r2SCAN run on Σ13(510) copper grain boundary in its second structural variant finished: GB energy = 1.065 J m-2, grain-boundary free volume = 0.339 Å, specific resistance γR = 0.145 fΩ m²